Simulation summary

| formula | symmetry | case | theory | result |
|---|---|---|---|---|
| ordered Mg₀.₂Cd₀.₄Zn₀.₄Se | Imm2 | lattice fixed to that of MgCd₂Zn₂S₅ | HSE06 | calculated energy band gap 2.60 eV |
| Ca-Au compound Ca₃Au₂ | P3̄m1 | - | r2SCAN+SOC | density of states N(E) averaged over approximately EF ± 0.2 eV 0.626 states/eV per atom |
| ordered Hg₀.₄Zn₀.₆Se₀.₈Te₀.₂ | R3m | under 4 GPa pressure | r2SCANh | calculated energy band gap 0.77 eV |
| potassium rhodium selenide KRhSe₂ | R3m | - | mBEEF | atomic volume 23.1 Å3/atom |